Computed values

Q: What does PBEsol, with the gap widened to HSE06's give for CaBiSbO6 (P312, #149) (carriers: electrons)?
A: The ε_∞ (scissor-corrected to the HSE06 gap) is 3.6 and the static dielectric constant ε_0 with a scissor correction to the HSE06 gap is 10.3.

Q: What does PBEsol, with the gap widened to HSE06's give for BeSiP2 (I-42d) (carriers: electrons)?
A: The ε_∞ (scissor-corrected to the HSE06 gap) is 8.4 and the static dielectric constant ε_0 with a scissor correction to the HSE06 gap is 9.6.

Task: estimate the PBEsol, with the gap widened to HSE06's result for InAl3Sb4 (P-43m).
Answer: ε_∞ (scissor-corrected to the HSE06 gap) 11.1 and static dielectric constant ε_0 with a scissor correction to the HSE06 gap 12.6

Q: What does PBEsol, with the gap widened to HSE06's give for half-Heusler ZrCoAs (carriers: holes)?
A: The ε_∞ (scissor-corrected to the HSE06 gap) is 15.6 and the static dielectric constant ε_0 with a scissor correction to the HSE06 gap is 24.8.

Task: estimate the PBEsol, with the gap widened to HSE06's result for TlTmTe2 (R-3m, #166) (carriers: electrons) (remark: 4f levels left out).
Answer: ε_∞ (scissor-corrected to the HSE06 gap) 9.2 and static dielectric constant ε_0 with a scissor correction to the HSE06 gap 23.4

Task: estimate the PBEsol, with the gap widened to HSE06's result for zirconium(II) bromide (ZrBr2) (P63/mmc, #194) (carriers: holes).
Answer: ε_∞ (scissor-corrected to the HSE06 gap) 9.1 and static dielectric constant ε_0 with a scissor correction to the HSE06 gap 9.2

Task: estimate the PBEsol, with the gap widened to HSE06's result for molybdenite (molybdenum(IV) sulfide) (P63/mmc, #194) (carriers: holes).
Answer: ε_∞ (scissor-corrected to the HSE06 gap) 10.7 and static dielectric constant ε_0 with a scissor correction to the HSE06 gap 10.8

Q: What does PBEsol, with the gap widened to HSE06's give for CuBe2BS4 (I-42m) (carriers: electrons)?
A: The ε_∞ (scissor-corrected to the HSE06 gap) is 5.9 and the static dielectric constant ε_0 with a scissor correction to the HSE06 gap is 7.6.